| Compound | Space group | System | Functional | Remark | Result | experiment |
|---|---|---|---|---|---|---|
| rock-salt AgBr | Fm-3m | geometry optimized with r2SCAN | evGW0 | - | theoretical E_gap 2.84 eV | band gap 2.8 eV |
| VFeCoRh | I-4m2 | - | r²SCAN | - | universal anisotropy factor AU 1.9 | - |
| triclinic Br8 K2 Tl1 W1 | P-1 | - | r²SCAN+U+rVV10 shifted to the HSE06 gap | - | optical absorption edge at 10 μm⁻¹ (direct transitions only) 2.00 eV | - |
| trigonal O6 Ru1 Sb1 Sr1 | P312 | - | r²SCAN + SOC | - | m_orb(Ru) for M ∥ [−0.03 0 1] -0.017 μB; m_orb(O) for M ∥ [−0.03 0 1] 0.004 μB; m_orb(Ru) for M ∥ [1 0 0.03] -0.011 μB; m_orb(O) for M ∥ [1 0 0.03] 0.003 μB | - |
| 21H-SiC | P3m1 | - | r²SCAN + SOC | - | Seebeck coefficient S (undoped, DOS scattering, 900 K) -1114 μV/K | - |
| Mg2IrCu | P4/mmm | - | r²SCAN | - | principal EFG component Vzz at the Ir site -15.9 ×10²¹ V/m²; Ir quadrupolar asymmetry parameter ηQ 0.00 | - |
| BaAl4O7 | Pmn21 | Co on Al's site, site 4b at 0.25 0.18 0.47, in the growth that favours it most | r²SCAN with HSE06 band edges | - | ΔEf(q = +2) with the Fermi energy at the VBM -0.74 eV; ΔEf(q = +1) with the Fermi energy at the VBM -0.77 eV; ΔEf(q = 0) with the Fermi energy at the VBM 0.71 eV | - |
| BaBiNbO6 | P-31c | holes | r²SCAN + SOC | The holes are so heavy that they may hop rather than move in bands, which the calculation assumes | peak relaxation-time-normalized power factor at 900 K 16 ×10¹⁰ W/(m K² s) | - |
| rhombohedral Br6 Ca1 Rb4 | R-3c | free holes | r²SCAN + SOC | The holes are so heavy that they may hop rather than move in bands, which the calculation assumes | peak relaxation-time-normalized power factor at 300 K 2.4 ×10¹⁰ W/(m K² s); peak relaxation-time-normalized power factor at 600 K 3.2 ×10¹⁰ W/(m K² s); peak relaxation-time-normalized power factor at 900 K 3.6 ×10¹⁰ W/(m K² s) | - |
| orthorhombic Pd5 Pt2 Ta1 | Pbam | - | r²SCAN | - | Ta quadrupolar asymmetry parameter ηQ 0.19; principal EFG component Vzz at the Pt site -9.82 ×10²¹ V/m²; Pt quadrupolar asymmetry parameter ηQ 0.07 | - |
| orthorhombic Ag1 O6 P2 | Cmcm | evaluated at temperature T = 300 K | r²SCAN | - | lattice thermal conductivity κL of an individual 100 nm crystallite along the a axis 3.0 W/(m·K); b-axis κph within one 100 nm crystallite 3.4 W/(m·K); κL along c in a single 100 nm grain 8.5 W/(m·K) | - |
| monoclinic Al1 Ni4 Pt1 | C2/m | - | r²SCAN + SOC | - | magnetic anisotropy energy density 0.53 MJ/m³; magneto-crystalline anisotropy energy E_MCA 0.059 meV per magnetic atom; magnetic anisotropy field HK 3.4 T; hardness parameter κ 2.11; theoretical maximum energy product 30 kJ/m³ | - |
| Mg6RhPt2 | P-3m1 | - | r²SCAN | - | principal EFG component Vzz at the Pt site -3.14 ×10²¹ V/m²; Pt quadrupolar asymmetry parameter ηQ 0.00 | - |
| cubic diamond (C) | - | substitutional As neighboring substitutional P | HSE | As_C–P_C(0) is lower with its parts further apart | net spin magnetic moment ms at defect charge 0 0 μB | - |
| hexagonal Ba2 Rh1 Zn1 | P63/mmc | - | r²SCAN+rVV10 | - | principal EFG component Vzz at the Ba site -3.66 ×10²¹ V/m²; unsigned quadrupole coupling constant (QCC) of Ba 20.9 MHz; highest pure quadrupole resonance frequency of barium 10.5 MHz; principal EFG component Vzz at the Rh site 5.87 ×10²¹ V/m² | - |
| orthorhombic I1 Nb1 O2 | Pnma | electron carriers | HSE06 + SOC | - | maximum power factor divided by relaxation time at 300 K with a Seebeck coefficient magnitude of at least 100 μV/K 5.6 ×10¹⁰ W/(m K² s) | - |